| Formula | Symmetry | Case | Method | Remark | Formation energy [eV] |
|---|---|---|---|---|---|
| As3Ca2Cu4Ge | No. 115 | neutral arsenic on the copper site (site 1 of 3), 30 atoms per supercell, pure elements as reference | DFT (r2SCAN) | - | 2.13 |
| AgPd7 | No. 225 | neutral silver vacancy, in the silver-rich limit, using a cell of 32 atoms | mBEEF | doubtful: it includes the strain energy of another functional's geometry | 1.03 |
| Cd2S6TeZn5 | No. 160 | neutral copper interstitial defect, 42 atoms per supercell, pure elements as reference | r²SCAN+D3(BJ) | - | 2.62 |
| Ac2CoCuO6 | No. 12 | neutral oxygen vacancy (site 1 of 2), 40 atoms per supercell, pure elements as reference | DFT (r2SCAN) | doubtful | 2.07 |
| Ba3Ti2SnO9 | P-3m1 | neutral Ba vacancy (site 2 of 2), 30-atom cell, from the pure elements | MS-B86bl | doubtful: it includes the strain energy of another functional's geometry | 8.58 |
| AgRh2Sc3 | No. 123 | neutral rhodium vacancy, 24 atoms per supercell, pure elements as reference | PET-OMAD-S (machine-learned potential) | - | 2.45 |
| Ni6P4Sc | No. 187 | neutral phosphorus vacancy (6-fold site), 33 atoms per supercell, pure elements as reference | optB88-vdW | doubtful: it includes the strain energy of another functional's geometry | 1.26 |
| La2NaTe4Tl | No. 10 | neutral lanthanum self-interstitial, 32 atoms per supercell, pure elements as reference | DFT (PBEsol) | - | 0.02 |
| Cd3S2Te2Zn | No. 25 | neutral sulfur vacancy (next to 4 Cd), 32 atoms per supercell, pure elements as reference | r²SCAN+rVV10 | - | 3.03 |
| Al9SrY2 | No. 166 | neutral aluminum vacancy (site 1 of 3), 48 atoms per supercell, pure elements as reference | MS-PBEl | doubtful: it includes the strain energy of another functional's geometry | 1.44 |
| Mg3N8Si3Y2 | No. 6 | neutral nitrogen vacancy (site 4 of 6), 32 atoms per supercell, pure elements as reference | hybrid DFT (HSE06) | doubtful: it includes the strain energy of another functional's geometry | 3.40 |
| AuInPtSr | No. 160 | neutral platinum vacancy, 32 atoms per supercell, pure elements as reference | DFT (r2SCAN) | - | 1.02 |
| BaMg4Ge2Si | P4/mmm | neutral Ge vacancy, 32-atom cell, from the pure elements | hybrid DFT (HSE06) | doubtful: it includes the strain energy of another functional's geometry | 1.94 |
| C6NbTa3V2 | No. 156 | neutral carbon vacancy (site 1 of 6), 48 atoms per supercell, pure elements as reference | MS-PBEl | doubtful: it includes the strain energy of another functional's geometry | 0.24 |
| Sc4HfNi5 | P4/mmm | neutral Hf vacancy, 40-atom cell, from the pure elements | SevenNet-l3i5 (machine-learned potential) | - | 2.21 |
| cobalt phosphosulfide (CoPS) | No. 31 | neutral phosphorus vacancy, 24 atoms per supercell, pure elements as reference | MACE-MPA-0 (machine-learned potential) | - | 2.49 |
| Pd5Pt3 | No. 166 | neutral platinum vacancy, in the platinum-rich limit, using a cell of 32 atoms | DFT (r2SCAN) | - | 1.42 |
| ZrCoSi3 | Cmmm | neutral Si vacancy (site 3 of 3), 50-atom cell, from the pure elements | DFT-LDA | doubtful: it includes the strain energy of another functional's geometry | 2.84 |
| Hf4Ru7Si6 | No. 229 | neutral hafnium vacancy, 34 atoms per supercell, pure elements as reference | DFT (r2SCAN) | - | 4.69 |
| RuPt6Pd | P4/mmm | neutral Pt vacancy (next to 8 Pt and 4 Ru), 32-atom cell, from the pure elements | DFT (r2SCAN) | - | 0.63 |
| Hg3Se5Zn2 | No. 8 | neutral zinc vacancy (site 1 of 2), 30 atoms per supercell, pure elements as reference | r²SCAN+SOC | doubtful: it includes the strain energy of another functional's geometry | 3.01 |
| As4Ga4InSb | No. 8 | neutral gallium vacancy (site 3 of 4), 30 atoms per supercell, pure elements as reference | rVV10 | doubtful: it includes the strain energy of another functional's geometry | 2.27 |
| Ba2NbO6Ti | No. 225 | neutral hydrogen interstitial defect, 30 atoms per supercell, pure elements as reference | DFT (r2SCAN) | - | 1.94 |
| CHf2N5Nb4 | No. 156 | neutral nitrogen on the carbon site, 48 atoms per supercell, pure elements as reference | r²SCAN+SOC | doubtful: it includes the strain energy of another functional's geometry | -1.64 |